Calculated properties

Calculations on the reaction O-SbI2* + H2O → O-SbI(OH)* + HI (co-reactant's ligand exchange; following O-H* + SbI3 → O-SbI2* + HI; the grafted Sb is bonded to one O of the surface) on low-cristobalite SiO2(101) with 4.9 single silanol groups per square nanometre (cell cross-section 1.63 nm² parallel to the surface) with r²SCAN+rVV10 yield a Sb–O distance for the bond formed in the reaction, in the product of 1.95 Å and a H–O distance for the bond formed in the reaction, in the product of 0.98 Å.